First-principles data

trigonal ThNa2P2 [No. 164] was studied in r2SCAN shifted to the HSE06 gap, where its ordinary refractive index at 589 nm equals 3.90 and its nc(589 nm) equals 3.17.